Computed values

Compound; System; Method; Remark; BE(C 1s) relative to E_vac of the surface prior to adsorption (single-line experimental calibration) [eV]
(101) face of alpha-cristobalite (SiO2) bearing 4.9 OCH3 groups per square nanometer; "surface C atom (bonded to 3 H, and to Cl of the adsorbate; 0.4 Å above the adsorbate-free surface's top heavy atom) beside reacted SiCl4 (split into Cl3Si (on O) and CH3Cl (with CH3 from the slab, with no bond to the surface)), adsorbed at an areal density of 0.61/nm²"; PBEsol ΔSCF on r2SCAN+rVV10 geometries; "its lab check passed, but had no case like this; other products may be lower"; 290.49